silicon monoselenide (SiSe) [Cmc21, orthorhombic], (010) slab / r2SCAN+rVV10 / ionisation energy 4.96 eV
BaN2Zr(001) slab [P4/nmm, tetragonal] / r2SCAN+rVV10 / ionisation energy 2.31 eV
Al2BaO8Ti2(0001) slab [P-3, trigonal] / r²SCAN / ionisation energy 5.33 eV
stannite-type Cu2GeHgS4(001) slab / r²SCAN / ionisation energy 5.07 eV